Calculated properties

nickel (Ni), rhenium substitutional, 1 of 27 replaced by PBEsol -> average DOS within approximately ±0.4 eV of the Fermi level 1.490 states/eV per atom, spin polarization near the Fermi level -46.32 %, net μ_spin per cell 12.51 Bohr magnetons, maximum local spin moment 0.667 Bohr magnetons
Cu4 Mg3 Zr1 (R-3m, no. 166), neutral magnesium vacancy (8-fold site), 32 atoms per supercell by r2SCAN+SOC -> average DOS within approximately ±0.4 eV of the Fermi level 0.461 states/eV per atom
niobium monosulfide (NbS) (P3m1, no. 156), nickel incorporated on the niobium sublattice, 1 of 18 replaced by HSE06 -> average DOS within approximately ±0.4 eV of the Fermi level 0.439 states/eV per atom
Ir3 Zn2 (R-3m, no. 166), gold incorporated on the zinc sublattice, 1 of 14 replaced by GAM -> average DOS within approximately ±0.4 eV of the Fermi level 0.808 states/eV per atom
Pd1 Sn1 Y1 (P-62m, no. 189) by HSE12s -> average DOS within approximately ±0.4 eV of the Fermi level 0.327 states/eV per atom, Voigt–Reuss–Hill shear modulus 46.95 GPa, VRH Young's modulus 122.0 GPa, elastic constant C11 165.3 GPa, elastic constant C12 57.55 GPa, elastic constant C13 85.41 GPa
Cu12 Ni1 Pt3 (Im-3m, no. 229) by PBEsol -> average DOS within approximately ±0.4 eV of the Fermi level 0.561 states/eV per atom, energy of mixing ΔE_mix (reference states: PtCu3 and NiCu3, both in space group Pm-3m) 5.891 meV per atom
Ti13Si3 (Pmm2) by PBEsol -> average DOS within approximately ±0.4 eV of the Fermi level 1.052 states/eV per atom
ScHfSb (P4/nmm), In substituting for Sb, 1 in 8 by r2SCAN -> average DOS within approximately ±0.4 eV of the Fermi level 0.712 states/eV per atom